* Zr5S2 (C2/c), (311) surface: r²SCAN surface energy per unit area 1.54 J/m2
* BeGeN₂(110) surface (Pna2₁): r²SCAN (remark: may be polar) surface energy per unit area 2.24 J/m2
* caesium peroxide(031) surface (Immm): r²SCAN surface energy per unit area 0.17 J/m2
* Hf₃Nb₂Ga₃(213̄1) surface (P6₃/mcm): r²SCAN surface energy per unit area 2.31 J/m2
* La5Cu6 (Cmmm), (010) surface: r²SCAN surface energy per unit area 0.64 J/m2
* Ca₂Ti₃O₈(311̄) surface (C2/m): r²SCAN surface energy per unit area 0.74 J/m2
* HfTi₃C₄(100) surface (Pm3̄m): r²SCAN surface energy per unit area 1.75 J/m2
* Nd3Th8 (R-3m), (01-15) surface: r²SCAN surface energy per unit area 1.08 J/m2
* β-tellurium(VI) oxide(101̄0) surface: r²SCAN surface energy per unit area 1.43 J/m2
* Nb₅Te₄(120) surface (I4/m): r²SCAN (remark: perhaps lowered by a distortion) surface energy per unit area 0.40 J/m2
* La₅O₂NS₄(201) surface (C2/m): r²SCAN surface energy per unit area 0.69 J/m2
* alpha-trisilicon tetranitride(31̄2̄1) surface (P31c): r²SCAN (remark: may be polar) surface energy per unit area 3.04 J/m2; vs experimental value: Si3N4 (phase not stated): mean surface energy = 1.8 J/m² (clean powder surface)